r2SCAN+rVV10 predicts that polar orthorhombic (Pca21) Hf0.5Zr0.5O2 with Dy on 12.5% of the cation sites and compensating vacancies on 3.12% of the O sites (cell and ions relaxed to zero stress, single Hf14Zr14Dy4O62 SQS cell) has an average Bader charge of Dy of 2.20 e, an average Bader charge of Hf of 2.72 e, an average Bader charge of Zr of 2.68 e and an average Bader charge of O of -1.36 e.